| crystal | system | functional | remark | result |
|---|---|---|---|---|
| α-In$_2$Se$_3$-type AlInS$_3$ monolayer ordered S-Al-S-In-S upward | polarization-flipped form with the fourfold metal on top, at the lattice of the polar form with the fourfold metal at the bottom | LDA | not checked against measurements | valence band maximum relative to the vacuum above -5.723 eV; conduction band minimum relative to the vacuum above -4.080 eV |
| 3-layer stack of α-In2Se3-type Ga2Se3 (fourfold side down) in AbBcA BaAcB AbBcA stacking | stacking sequence read from the bottom up, capital letters denote anions | optB86b-vdW | not checked against measurements; rough, as the gap is nearly or fully closed | valence band maximum relative to the vacuum above -6.146 eV; conduction band minimum relative to the vacuum above -6.266 eV |
| single-layer SnSe$_2$ stacked on polar single-layer In$_2$Te$_3$ with the α-In$_2$Se$_3$ structure | 2×2 on √3×√3 R30°, polar layer lattice-matched by strain and polarized toward SnSe$_2$, contact on its tetrahedral side | rev-vdW-DF2 | not checked against measurements; rough, as the gap is nearly or fully closed | valence band maximum relative to the vacuum above -5.442 eV; conduction band minimum relative to the vacuum above -5.530 eV |
| bilayer of α-In2Se3-type In2Te3 (fourfold side down) on α-In2Se3-type In2Te3 (fourfold side up) in AcBbA CbBaC stacking | stacking sequence read from the bottom up, capital letters denote anions | LDA | not checked against measurements | valence band maximum relative to the vacuum above -5.609 eV; conduction band minimum relative to the vacuum above -5.197 eV |
| bilayer of BiTeBr (Te-Bi-Br from the bottom) on BiTeBr (Br-Bi-Te from the bottom) in AcB AcB stacking | stacking sequence read from the bottom up, capital letters denote anions | HSE06 on r2SCAN+rVV10 geometries | not checked against measurements | valence band maximum relative to the vacuum above (at Γ) -6.529 eV; share of the valence band maximum on layer 1 from the bottom 50 %; share of the valence band maximum on layer 2 from the bottom 50 %; conduction band minimum relative to the vacuum above (at Γ) -4.817 eV; share of the conduction band minimum on layer 1 from the bottom 50 %; share of the conduction band minimum on layer 2 from the bottom 50 % |
| an α-In2Se3-type monolayer of GaInS3 (S-Ga-S-In-S from the bottom) | relaxed from a polar start, fourfold metal below and sixfold above | r²SCAN | not checked against measurements | valence band maximum relative to the vacuum above -7.231 eV; conduction band minimum relative to the vacuum above -5.881 eV |
| 5-layer stack of H-MoTe2 in AbA BcB CaC AbA CaC stacking | stacking sequence read from the bottom up, capital letters denote anions | rev-vdW-DF2 with spin-orbit coupling | not checked against measurements | valence band maximum relative to the vacuum above (at K) -4.898 eV; share of the valence band maximum on layer 1 from the bottom 0.00 %; share of the valence band maximum on layer 2 from the bottom 0.00 %; share of the valence band maximum on layer 3 from the bottom 2 %; share of the valence band maximum on layer 4 from the bottom 96 %; share of the valence band maximum on layer 5 from the bottom 2 % |
| a parallel bilayer of MoSi2N4 in AbBcBbA BcCaCcB stacking | at -4% biaxial strain, sites lettered from the bottom, anions in capitals | r2SCAN+rVV10 | not checked against measurements | valence band maximum relative to the vacuum above (at K) -5.933 eV; share of the valence band maximum on layer 1 from the bottom 100 %; share of the valence band maximum on layer 2 from the bottom 0.00 %; conduction band minimum relative to the vacuum above (at K) -3.088 eV; share of the conduction band minimum on layer 1 from the bottom 0.00 %; share of the conduction band minimum on layer 2 from the bottom 100 % |